{"formula": "tetragonal ZrLi", "sg": "#129", "case": "(100) facet, 4.5 Å film", "xc": "DFT-PBEsol", "work function [eV]": 3.3}
{"formula": "CsCl-type rhodium aluminide", "case": "(110) facet, 10.6 Å film", "xc": "DFT (LDA)", "work function [eV]": 4.9}
{"formula": "C11b molybdenum digermanide", "case": "(001) facet, 16.4 Å film", "xc": "rSCAN", "work function [eV]": 4.6}
{"formula": "monoclinic NbWMo₂S₈", "sg": "#6", "case": "freestanding sheet, 2 layers", "xc": "RPBE", "work function [eV]": 5.8}
{"formula": "hcp nickel", "case": "(101̄0) facet, 4.2 Å film", "xc": "r2SCAN+rVV10", "work function [eV]": 5.0, "observed": "Ni (A1 (fcc), Fm-3m): work function = 5.01 eV (photoelectric emission)"}
{"formula": "MoPt2-type VPt₂", "case": "(001) facet, 8.4 Å film", "xc": "DFT-PBE", "work function [eV]": 5.2}
{"formula": "orthorhombic AuIn₂Sn₂", "sg": "#42", "case": "(010) facet, 9.7 Å film", "xc": "DFT-PBEsol", "work function [eV]": 4.2}
{"formula": "orthorhombic TiVGe₂Si₂", "sg": "#22", "case": "(110) facet, 10.3 Å film", "xc": "DFT-r2SCAN", "work function [eV]": 4.2}
{"formula": "Fe2AsI", "sg": "P4mm", "case": "sheet, 1 layer", "xc": "DFT (LDA)", "remark": "doubtful", "work function [eV]": 5.3}
{"formula": "Co2B", "sg": "I4/mcm", "case": "(101) surface, 4.8 Å film", "xc": "DFT-PBEsol", "work function [eV]": 4.9}
{"formula": "Ti2CN", "sg": "P-3m1", "case": "(11-20) surface, 9.0 Å film", "xc": "optB88-vdW", "work function [eV]": 3.8}
{"formula": "orthorhombic cobalt monoboride (CoB)", "sg": "#62", "case": "(001) facet, 7.8 Å film", "xc": "DFT-PBEsol", "work function [eV]": 5.2}
{"formula": "ScN", "case": "(110) film, about 10 Å thick, with Ta for the outermost Sc", "xc": "revPBE", "work function [eV]": 3.5}
{"formula": "rhombohedral Li₅Sn₂", "sg": "#166", "case": "(0001) facet, 19.8 Å film", "xc": "DFT-r2SCAN", "work function [eV]": 3.6}
{"formula": "hexagonal ordered NiP₀.₅As₀.₅", "sg": "#187", "case": "(112̄0) facet, 8.7 Å film", "xc": "DFT-PBEsol", "work function [eV]": 5.1}
{"formula": "Ti2HfCN2", "sg": "Imm2", "case": "(010) surface, 4.3 Å film", "xc": "DFT-PBEsol", "work function [eV]": 2.8}
{"formula": "epsilon-Ag₃Sn", "case": "(100) facet, 7.2 Å film", "xc": "r2SCAN+rVV10", "work function [eV]": 4.5}
{"formula": "α-molybdenum diboride", "sg": "#191", "case": "(112̄0) facet, 13.6 Å film", "xc": "DFT (LDA)", "work function [eV]": 5.5}
{"formula": "tetragonal RuCoGa₂", "sg": "#123", "case": "(110) facet, 4.1 Å film", "xc": "DFT (LDA)", "work function [eV]": 5.0}
{"formula": "monoclinic MoReS₄", "sg": "#12", "case": "freestanding sheet, 2 layers", "xc": "r2SCAN+D3(BJ)-ATM", "work function [eV]": 4.5}
{"formula": "monoclinic In₆Al", "sg": "#12", "case": "(100) facet, 5.8 Å film", "xc": "rev-vdW-DF2", "work function [eV]": 4.1}
{"formula": "WSSe", "case": "Bi substituting for Se in a sheet, 8.33% Bi", "xc": "DFT-PBE", "remark": "doubtful", "work function [eV]": 4.8}
{"formula": "titanium(IV) carbide (TiC)", "case": "film, in (001) orientation,, about 9 Å thick, with Zr for the outermost Ti", "xc": "DFT-PBE", "work function [eV]": 3.5}
{"formula": "orthorhombic NaCd", "sg": "#59", "case": "(010) facet, 7.8 Å film", "xc": "DFT (LDA)", "work function [eV]": 2.7}